Simulation summary

Crystal & Space group & Case & Theory & Result \\
\hline
MnFe$_{3}$Co$_{2}$Ni$_{10}$ & Pmm2 & far configuration & r²SCAN & density of electronic states g(E) within roughly 0.4 eV on either side of the Fermi level 0.549 states/eV per atom; spin polarisation near the Fermi level -45.20 %; total magnetic moment per cell 22.7 μ_B; highest spin magnetic moment among all atomic sites 3.360 μ_B \\
Ru$_{2}$CoNiSi$_{8}$ & C2/m & - & GGA-PBE & density of electronic states g(E) within roughly 0.4 eV on either side of the Fermi level 0.235 states/eV per atom \\